At the HSE06@PBE level, STe₂Y₂ (space group Amm2, No. 38) shows a calculated band gap of 1.5 eV.

According to HSE, a 9R-SZn(112̄0) slab (7.7 Å film) has a calculated band gap of 3.8 eV. Experiment gives bulk SZn (cubic, F-43m) a band gap of 3.68 eV (298 K).

At the r²SCAN level, a N₄Ta₃W(100) slab (space group Imm2, No. 44) (4.4 Å film) shows a calculated band gap of 0.0 eV.

According to r2SCAN+D3(BJ), a sheet of IrBr3 (space group C2/m) (1 layer) has a cleaving energy of 0.2 J/m2.

According to r2SCAN+D3(BJ), a neutral Se vacancy in Hf3S5Se (space group P3m1) (36-atom cell) (remark: doubtful: the moment doesn't fit the electron count, so bands are partly filled on this k-mesh) has a net magnetic moment of the simulation cell (spin only) of 1.826 μ_B and a max. atomic spin moment ms of 0.276 μ_B.

According to GGA-PBE, GaInO₆Sc₂ (space group R3, No. 146) has a theoretical density of 5.216 g/cc, an average nearest-neighbour interatomic distance of 2.038 Å, a cell parameter a of 5.330 Å, a lattice parameter c of 14.38 Å and an average distance from Sc to its 6 nearest neighbors of 2.143 Å.

At the SevenNet-0 (machine-learned potential) level, a Mg₃O₄Zn(112̄0) slab (space group R3̄m, No. 166) (4.5 Å film) shows a surface formation energy of 2.1 J/m2.

According to HSE06@PBE, B4 MgO has a calculated band gap of 5.0 eV. Experiment gives MgO (Fm-3m) a band gap of 7.6 eV.

According to GGA-PBE, a neutral Ga vacancy (next to 4 P) in Ga6P3As2Sb (space group P3m1) (36-atom cell) has an average outward displacement of the defect's nearest neighbors of -0.087 Å and a largest host-atom relaxation distance of 0.222 Å.

At the GGA-PBE level, a Mo₄Re(100) slab (space group C2/m, No. 12) (12.7 Å film) shows a calculated band gap of 0.0 eV.

At the optB88-vdW level, a PtSiTi(110) slab (space group F4̄3m, No. 216) (6.3 Å film) (remark: doubtful: it includes the strain energy of another functional's geometry) shows a surface formation energy of 2.3 J/m2.

At the GGA-PBEsol level, the (100) surface of TaNbN2 (space group Imm2) (4.4 Å film) shows a density of electronic states g(E) within roughly 0.2 eV on either side of the Fermi level of 0.821 states/eV per atom.

At the r2SCAN+rVV10 level, a NaCl-type BiY(001) slab (12.7 Å film) (remark: doubtful) shows a work function Φ of 4.0 eV.

At the HSE06@PBE level, HfO₄Zr (space group Pc, No. 7) shows a calculated largest Eg near the Fermi energy of 5.759 eV and a calculated energy of the lowest unoccupied state relative to the highest occupied state of 5.759 eV.

At the DFT-LDA level, an antifluorite Na₂Te(111) slab (12.3 Å film) shows an E_vac − E_VBM of 4.3 eV.

At the DFT-LDA level, a 2D form of Bi₃SbTe₆ shows a calculated largest Eg near the Fermi energy of 0.732 eV and a calculated energy of the lowest unoccupied state relative to the highest occupied state of 0.732 eV.

At the PET-OMat-S (machine-learned potential) level, a chalcopyrite CuInSe₂(110) slab (space group I4̄2d, No. 122) (4.1 Å film) shows a surface formation energy of 0.3 J/m2.

According to PBE+D3(BJ), Sb2AsS2 (space group C2/m) has a cell parameter a of 10.63 Å, a b of 3.962 Å and a lattice parameter c of 12.12 Å.

According to GGA-PBE, ZnAl2Se4 (space group I-4) has a theoretical density of 4.157 g/cc, an average nearest-neighbour interatomic distance of 2.434 Å, a cell parameter a of 5.627 Å, a lattice parameter c of 10.98 Å and an average distance from Al to its 4 nearest neighbors of 2.425 Å. As measured, it has a density of 4.37 g/cm³ (direct experimental density, not x-ray) and a = 5.503, c = 10.9 Å (defect chalcopyrite, 298 K).

At the revPBE level, a neutral H interstitial in HfZr3O8 (space group I-42m) (24-atom cell, from the pure elements) (remark: doubtful: it includes the strain energy of another functional's geometry) shows a formation energy of 3.1 eV.

At the GGA-PBE level, Zn substituting for Si (site 2 of 2) in PdNiSi2 (space group Pmn21) (1 in 16) shows a substitutional energy of 0.1 eV.

At the GGA-PBEsol level, a pyrite PdSe₂(100) slab (12.4 Å film) shows a surface formation energy of 0.4 J/m2.

According to PBE0@PBE, a 2D form of GaInS₂ (space group R3m, No. 160) (1 layer) has a calculated band gap of 3.6 eV.

At the vdW-DF-cx level, a sheet of CrSeTe (space group P3m1) (1 layer) shows a magnetization M of 0.8 Bohr magnetons per atom.

According to MACE-MPA-0 (machine-learned potential), a neutral vacant carbon site (Vac_{C}) (site 2 of 4) in C₄NbSi₃ (space group P3m1, No. 156) (32-atom cell, from the pure elements) has a formation energy of 2.0 eV.

At the r²SCAN level, the (11-20) surface of NaLaOSe (space group R3m) (10.0 Å film) shows an E_vac − E_VBM of 4.4 eV.

At the HSE06@PBE level, Mo₂S₆W (space group Cm, No. 8) shows a calculated band gap of 1.3 eV.

At the DFT-LDA level, a HfO₄Sn(110) slab (space group I4₁md, No. 109) (7.3 Å film) shows an electron affinity of 5.8 eV.

According to DFT-LDA, Au₂Cu₂InSn₃ (space group P3m1, No. 156) (remark: doubtful: it includes the strain energy of another functional's geometry) has an energy of mixing ΔE_mix (reference states: AuCuSn₂ and AuCuIn₂, both in space group P3̄m1) of -10.14 meV atom⁻¹.

At the GGA-PBE level, an O₆Pb₂TiZr(010) slab (space group Amm2, No. 38) (8.0 Å film) shows an electron affinity of 2.6 eV.

At the GFN1-xTB (tight binding) level, Si5C (space group I-4m2) shows a density of electronic states g(E) within roughly 0.4 eV on either side of the Fermi level of 0.131 states/eV per atom.

According to r²SCAN, a rhombohedral FLaO(0001) slab (20.1 Å film) has a surface formation energy of 0.9 J/m2.